| Compound | Method | Remark | ΔE_rxn (species adsorbed separately) [eV] |
|---|---|---|---|
| dissociation of adsorbed cyclo[C(CHCH2)CCCHCH] into cyclo[C(CHCH)CCCHCH]* and H* on Ru(10-15) | rev-vdW-DF2 | not checked against measurements | -0.21 |